Calculations on Cr₂Ir in Fd-3m with r2SCAN yield an electrons per atom (filled shells, Cr 3d) of 5.2, a band centre from the Fermi level (filled shells, Cr 3d) of -2.68 eV, an electrons per atom (filled shells, Ir 5d) of 7.9 and a band centre from the Fermi level (filled shells, Ir 5d) of -3.80 eV.